First-principles data

NaBeAs (space group No. 194), element: Na by PBEsol, harmonic → single-axis r.m.s. vibration amplitude of sodium at 298 K calculated with the PBEsol functional 0.135 angstrom
NaLaS4 (space group P4/nbm), element: Na by PBEsol, harmonic → single-axis r.m.s. vibration amplitude of sodium at 298 K calculated with the PBEsol functional 0.167 angstrom